DFT results

formula  symmetry  case  method  remark  result  expt.
GaZnAu6Ba2  R-3m  -  DFT-PBEsol  -  density of electronic states g(E) within roughly 0.4 eV on either side of the Fermi level 0.406 states/eV per atom  -
AgPtY  -  slab cut parallel to the (010) plane, film thickness ~14 Å, plane indexed on the ordered lattice  DFT-HSE06  -  calculated bandgap 0.0 eV  -
TiZrN  C2/m  neutral missing nitrogen atom, 36 atoms per supercell  HSE03  -  density of electronic states g(E) within roughly 0.4 eV on either side of the Fermi level 0.563 states/eV per atom  -
NiTa5ZrGe2  Amm2  -  DFT-r2SCAN  -  volume per atom 17 Å3/atom  -
TaNbMoCr  F-43m  (110) surface, 8.9 Å film  DFT-HSE06  -  calculated bandgap 0.0 eV  -
FeCs3Br5  I4/mcm  chlorine at the bromine position (next to 1 Fe), substitution level 1/20  r2SCAN+rVV10  -  ΔE_sub -0.3 eV  -
AsS2  P21  -  DFT (LDA)  doubtful: it includes the strain energy of another functional's geometry  E_f -0.2 eV per atom  -
AuPdLaCa  F-43m  -  r2SCAN+SOC  -  volume per atom 24 Å3/atom  -
ZnSrO2(100) slab  Pnma  5.8 Å thick  DFT (LDA)  doubtful: it includes the strain energy of another functional's geometry  surface energy γ 1.4 J/m^2  -
TaBa2S2Se2(001) slab  I4/mmm  16.1 Å thick  DFT-HSE06  -  calculated bandgap 0.0 eV  -
PdTeI  P42/mmc  cobalt at the palladium position, substitution level 1/8  DFT-HSE06  -  ΔE_sub 0.1 eV  -
ZnZr4Sb(101) slab  P4/mcc  4.3 Å thick  DFT-r2SCAN  -  density of electronic states g(E) within roughly 0.2 eV on either side of the Fermi level 1.079 states/eV per atom  -
zinc-blende BePo  -  -  DFT-r2SCAN  -  volume per atom 25 Å3/atom  -
InLiSi2O6(001) slab  C2/c  7.6 Å thick  DFT-PBEsol  -  electron affinity χ 4.5 eV  -
Sr2ZrAlO6  Fm-3m  V substituting for Zr, 1 in 4  OFR2  -  density of electronic states g(E) within roughly 0.4 eV on either side of the Fermi level 0.403 states/eV per atom  -
Cu3Au8  C2/m  neutral missing copper atom (next to 12 Au), 33-site supercell, μ_Cu at the Cu-rich limit  DFT-r2SCAN  -  formation energy 0.4 eV  -
HfGeO4  C2/c  neutral missing oxygen atom, 24 atoms per supercell  HSE06@PBE  -  calculated widest gap in the density of states around EF 4.123 eV; calculated occupied-unoccupied gap 4.123 eV  -
chalcopyrite CuAlSe2  I-42d  In substituting for Al, 1 in 8  DFT-HSE06  -  ΔE_sub 1.0 eV  -
La4As3Se  P2/c  neutral missing lanthanum atom (next to 4 As and 2 Se), 32 atoms per supercell  DFT-PBEsol  -  density of electronic states g(E) within roughly 0.4 eV on either side of the Fermi level 0.207 states/eV per atom  -
Se3S5  P1  -  rev-vdW-DF2  -  average distance from S to its 2 nearest neighbors 2.196 Å  -
In5AlN5As  P1  Zn substituting for In (site 3 of 5), 1 in 10  r2SCAN+D3(BJ)  -  density of electronic states g(E) within roughly 0.4 eV on either side of the Fermi level 0.047 states/eV per atom  -
ZrRhPdNi  Pmmm  Fe substituting for Rh, 1 in 8  DFT-PBEsol  doubtful  net spin magnetic moment per cell 4.542 μ_B  -
Cu2MgSiS4  Pmn21  tungsten at the copper position, substitution level 1/8  PET-OMat-S (machine-learned potential)  -  ΔE_sub 4.6 eV  -
SnV3O8  P2  -  HSEsol  -  largest atomic spin magnetic moment 1.048 μ_B  -
CdHgZnS3  P1  neutral S vacancy (site 4 of 4), 24-atom cell, from the pure elements  r2SCAN+D3(BJ)  doubtful: it includes the strain energy of another functional's geometry  formation energy 2.9 eV  -
HfSiTe  P4/nmm  -  DFT-PBEsol  -  cell parameter a 3.643 Å; length of lattice vector c 9.462 Å; crystal density 8.839 g/cc; avg. NN distance rNN 2.746 Å; average distance from Te to its 5 nearest neighbors 3.040 Å  a = 3.67, c = 9.73 Å, density = 8.47 g/cm³ (calculated from lattice parameters)
GaAuHf4N2  P-6m2  -  DFT-PBEsol  -  density of electronic states g(E) within roughly 0.4 eV on either side of the Fermi level 0.388 states/eV per atom  -
ZrHfCa2Sb4  P2/m  -  DFT-PBEsol  -  density of electronic states g(E) within roughly 0.4 eV on either side of the Fermi level 0.275 states/eV per atom  -
AuPtTi(110) slab  I4mm  4.7 Å thick  HISS+SOC  -  work function Φ 4.6 eV  -
GaAl3Sb2As2  Amm2  -  DFT-HSE06  -  calculated bandgap 1.1 eV  -
Al2Ag2La(100) slab  P4/nmm  6.6 Å thick  DFT-r2SCAN  -  density of electronic states g(E) within roughly 0.2 eV on either side of the Fermi level 0.764 states/eV per atom  -
Al2AuBaGe  I4mm  neutral missing barium atom, 25 atoms per supercell  DFT-PBEsol  -  density of electronic states g(E) within roughly 0.4 eV on either side of the Fermi level 0.373 states/eV per atom  -